{"compound": "trigonal Sr2CoZnO2Se2", "space_group": "#156", "method": "PBEsol", "remark": "not the ground state", "volume [Å³ per atom]": 19.6}
{"compound": "rhombohedral BiP3", "space_group": "#146", "method": "LDA", "volume [Å³ per atom]": 22.5}
{"compound": "monoclinic In2GaAlAs4", "space_group": "#8", "method": "r2SCAN", "volume [Å³ per atom]": 25.5}
{"compound": "orthorhombic B3AlP3As", "space_group": "#25", "method": "HSE06", "volume [Å³ per atom]": 14.0}
{"compound": "orthorhombic LaYRu2Co2B4", "space_group": "#21", "method": "BEEF-vdW", "volume [Å³ per atom]": 14.0}
{"compound": "monoclinic Na4AuIBrCl", "space_group": "#10", "method": "rMS-RPBEl", "volume [Å³ per atom]": 29.5}
{"compound": "tetragonal Ir5Pt", "space_group": "#123", "method": "r2SCAN+rVV10", "volume [Å³ per atom]": 14.3}
{"compound": "GaAl2NP2", "space_group": "Imm2", "system": "at 1.5 GPa", "method": "PET-OMAD-S+D3(BJ) (machine-learned potential)", "volume [Å³ per atom]": 16.1}
{"compound": "cubic Ti3TaN", "space_group": "#221", "method": "PBEsol", "volume [Å³ per atom]": 14.1}
{"compound": "Y3LuCo4", "space_group": "Cm", "method": "r2SCAN+SOC", "volume [Å³ per atom]": 19.7}
{"compound": "tetragonal ordered BaI0.5Br1.5", "space_group": "#115", "method": "PBEsol+D3", "volume [Å³ per atom]": 38.6}
{"compound": "Mg2AuGaSe4", "space_group": "I-42m", "system": "at 2 GPa", "method": "AM05", "volume [Å³ per atom]": 25.0}
{"compound": "rhombohedral ordered In0.6Al0.4As", "space_group": "#160", "system": "uniaxially strained by +4.5% along [0001]", "method": "PBEsol", "volume [Å³ per atom]": 26.6}
{"compound": "Sr3Ca3GeO8", "space_group": "C2/m", "system": "-1.5% biaxial strain in the (001) plane", "method": "r2SCAN", "volume [Å³ per atom]": 15.0}
{"compound": "Sr2SbSnAs", "space_group": "P21/m", "method": "PBEsol", "volume [Å³ per atom]": 33.3}
{"compound": "FeB-type TiSi", "space_group": "Pnma", "method": "HSE06", "volume [Å³ per atom]": 14.6}